First-principles data

According to PBEsol, the band of the C-H stretch of CH bonded to two C and Ru (the lower in wavenumber of 2 such; 3 modes per cell) at the reacting site after the step Ru(chd)(CO)3 → Ru(chd)(CO)2* + CO (chd = 1,3-cyclohexadiene) on low-cristobalite SiO2(101) (single-silanol coverage: 4.9 nm⁻²) (1.6 nm² cell) (remark: such values missed their lab check in r2SCAN+rVV10; the product may have lower forms) has an ω_harm (intensity-weighted mean) of 3056 cm^-1.